1. hydroxyl-covered (0001) face of alpha-Al2O3 with 15.3 bridged OH groups/nm², band of the O-H stretch of hydrogen-bonded OH bonded to two Al (2 modes per cell) at the reacting site before the step O-H* + MoCl5 → O-MoCl4* + HCl, 1.4 nm² cell: GGA-PBEsol (remark: such values missed their lab check in r2SCAN+rVV10) intensity-weighted band center in the harmonic approximation 3400 cm⁻¹
2. SiH2Cl2 adsorbed on 4H-SiC(0001), with one OH on each top Si atom, coverage 1.02 per nm², intact: HSE06-D3//r2SCAN+rVV10 (remark: not checked against measurements; an idealized termination) adsorption energy, negative when adsorption is favourable -0.38 eV
3. unsupported (001) nanosheet comprising 8 cationic layers of orthorhombic Pca21-HfO2, polar axis c, with 2 H2O taken up on each face and 1 × (H⁺ taken off on the positive face and H⁺ added on the negative face) per 26 Å² cell: one-shot HSE06 on r2SCAN+rVV10 orbitals and geometries (remark: not checked against measurements; sensitive to the arrangement of H; the k-mesh can miss a band edge) ionization energy at the positive polar face 6.80 eV, ionization potential (IP) of the negative polar face 5.87 eV, electron affinity χ of the positively poled surface 1.57 eV, EA of the negatively polarized surface 0.65 eV, calculated energy band gap (counting any surface states) 5.22 eV
4. anatase-type TiO2 with Ti-site co-doping by 1 Y and 1 Ta per 8 formula units, lowest arrangement found, stress-free, space group P1: r2SCAN+rVV10 (remark: not checked against measurements) maximum atomic displacement of O relative to its ideal position 0.55 angstrom
5. alpha-quartz SiO2, interstitial H adjacent to Hf on the Si site, net spin 0 μB at charge +1 and 1 μB at charge 0: DD-r2SCAN (remark: one charge is never the lowest (negative U); from an extrapolated curve; such barriers missed their lab check, and real ones can be far lower) classical thermal barrier for electron capture from the 1D configuration-coordinate model, starting charge state +1 0.46 eV
6. the reaction N2H4* → 2 NH2* on Mo(110) precovered with 2.7 CH2CHCH2 per nm², 1.12 nm² cell: r2SCAN+rVV10//rev-vdW-DF2 (remark: the same calculation in rev-vdW-DF2 missed its lab check on clean surfaces' barriers; any barrier to entering the layer is left out) transition-state level on the energy profile, with the gas-phase reactant as zero -0.96 eV
7. the aqueous half-reaction [Ir(OH)6]²⁻ + H⁺ + e⁻ ⇌ [Ir(OH)5(H2O)]²⁻: LC-ωPBE-D3(BJ)/SMD//B3LYP-D4 with no outer waters (remark: the same calculation in ωB97M-V/SMD missed its lab check; the method's mean absolute error on like measurements is 0.44 V) standard potential E° vs. SHE 0.06 V
8. InGaZnO4 [P2/m], missing Zn atom, Ga and Zn ordered in rows, charge -1, spin 1/2, about Cs symmetry, nucleus: O with 1 Zn at 2.02 Å and 3 In at 2.15 to 2.19 Å, 2.71 Å from the atom with the most spin: PBEsol on HSE06 geometries (remark: this charge is never the stable one; the sign means little, as η is near 1) eQV_zz/h at the ¹⁷O nucleus 0.61 MHz
9. wurtzite AlN, O on the N site adjacent to C on the N site, in its lowest form at each charge: DD-r2SCAN (remark: not checked against measurements) P_min (q = 0), lowest principal value of the elastic dipole tensor Pij (P > 0 for expansion) 2.9 eV, middle principal value of the elastic dipole tensor Pij at q = 0 (positive = expands the crystal) 4.4 eV, highest principal component of the elastic dipole tensor, P_max (charge state 0, positive for expansion of the host) 5.3 eV
10. gas-phase reaction HN(CH3)2 + SiH(OSiH3)3 → H2 + Si(OSiH3)3(N(CH3)2), second reactant: a molecular model of a hydride; surface modeled: silica: PW6B95-D3(BJ)//ωB97X-D3(BJ) (remark: not checked against measurements) enthalpy of reaction at 298 K -64.3 kJ mol⁻¹
11. prereaction complex for gas-phase formation of In(HCOO)F2 and HF from InF3 and HCOOH by protonolysis, singlet: ωB97X-D3(BJ) entropy with respect to the infinitely separated reactants (298 K, 1 bar) -160.4 J/(mol K), sum of Hirshfeld charges on the atoms of the first reactant -0.14 e
12. amorphous In-Ga mixed oxide with a molar In-to-Ga ratio of 3:1, Ga atom (bonded to 4 O; 3.46 Å from the defect) at interstitial H (charge +1; as a hydroxyl; nearest metals In at 2.4 Å, Ga at 2.7 Å, In at 2.7 Å, In at 2.8 Å and In at 2.9 Å): r²SCAN (remark: not checked against measurements; a learned potential made the glass; without the cell's charged background, about 0.2 eV higher per unit of positive charge; with the core hole its sign may differ) initial-state Ga 1s core-level binding energy shift relative to the Ga average in the defect-free film 0.11 eV, initial-state contribution to the Ga 1s binding energy shift, referenced to the same atom with no defect present 0.10 eV
13. amorphous In-Zn mixed oxide with a molar In-to-Zn ratio of 5:1, In atom (bonded to 5 O; 2.85 Å from the defect) at interstitial H (charge -1; as a hydroxyl; nearest metals In at 2.4 Å, In at 2.7 Å, In at 2.7 Å, In at 2.7 Å and In at 2.8 Å): r²SCAN (remark: such values missed their lab check, which had only other elements; a learned potential made the glass; it may ionize in a larger cell; metals trap two of the electrons, and in HSE06 such forms are almost never as stable as charge +1) C_Q(¹¹⁵In) 166 MHz, quadrupolar asymmetry 0.40
14. 5-layer WSe2 slab with the stacking sequence AbA BcB AbA BcB AbA, sites lettered from the bottom, anions in capitals: optB86b-vdW (remark: not checked against measurements) VB edge position relative to E_vac on the upper side -5.021 eV, conduction-band minimum (CBM) measured from the upper-surface vacuum level -3.933 eV
15. organosilicate glass (SiCOH) with CH3/Si = 2/3 (Si27C18O45H54 model), reaction Si-O + H2 → Si-H + H-O of one molecule with one Si-O bond, at one 1.64 Å bond picked as typical, with the attacked Si bonded to 3 O and 1 C, and the leaving O to 2 Si at an angle of 134° to the bond: transition-state theory on r2SCAN+rVV10 (remark: not checked against measurements; the glass is a bond-switching model; no tunnelling or back reaction) log₁₀ A (pre-exponential factor A in s⁻¹, with zero-point correction, 25 °C) 10.1, common logarithm of the rate constant in s⁻¹ at T = 400 °C, given a molecule neighboring the bond -10.8, log₁₀ k_eff (effective rate per bond in s⁻¹, equilibrium with 1 bar gas, 400 °C) -14.4, log₁₀ A (pre-exponential factor A in s⁻¹, with zero-point correction, 400 °C) 10.2, common logarithm of the rate constant in s⁻¹ at T = 900 °C, given a molecule neighboring the bond -2.0, log₁₀ k_eff (effective rate per bond in s⁻¹, equilibrium with 1 bar gas, 900 °C) -5.5
16. Cu [Fm-3m], cleavage along a (111) plane decorated with H interstitials, 36.17 H per nm² or 2 per primitive cell of the plane, neutral cell, cut between atomic planes 2.06 Å apart, with H on the relaxed surface after cleaving: r²SCAN q_Bader(H) -0.26 e, minimum H-Cu distance 1.684 angstrom, height of hydrogen relative to the outermost substrate atom 0.84 angstrom